Computed values

formula	space group	theory	ΔH<sub>f</sub> [eV per atom]
Sr<sub>3</sub>Co<sub>2</sub>O<sub>7</sub>	P-1, No. 2	r2SCAN+U	-1.99